compound  case  theory  remark  ¹⁷O quadrupole coupling C_Q (eQV_zz/h) [MHz]
low-density amorphous InGaZnO4 (5.53 g/cm³)  O atom (bonded to 2 In and 1 Ga at 1.84 to 2.15 Å), defect-free, quenched sample 6  HSE06 on r2SCAN geometries  such values missed their lab check; a learned potential made the glass  5.25